Calculated properties

Task: estimate the MGGAC result for BeAg2TiSe4 (I-42m) (lattice fixed to that of BeAg2TiS4).
Answer: calculated lowest direct band-gap energy E<sub>dir</sub> 1.291 eV

Q: What does HISS give for AuSbS<sub>3</sub> (Cmc2<sub>1</sub>)?
A: The calculated lowest direct band-gap energy E<sub>dir</sub> is 1.564 eV.